Computed values

formula; symmetry; theory; G_H [GPa]; isotropic Young's modulus in the Voigt–Reuss–Hill (VRH) scheme [GPa]; single-crystal elastic constant C11 [GPa]; single-crystal elastic constant C12 [GPa]; single-crystal elastic constant C13 [GPa]
Na2Li2SSe; R3m, no. 160; DFT-PBE; 11.51; 30.71; 44.48; 22.93; 24.52